- La2Au6Tl (P-3m1), lattice parameters set to La2Au6Al values: optB88-vdW theoretical Eg 0.0 eV
- ordered ZrSnS2.5Se1.5 (P3m1): rev-vdW-DF2 E_f -1.0 eV atom⁻¹
- HfGeW2Si2 (Amm2): TM density of states within about 0.2 eV of the Fermi energy 0.452 states/eV per atom
- Ag4Cd5Al (P4/mmm): MACE-MPA-0 (machine-learned potential) E_f 0.0 eV atom⁻¹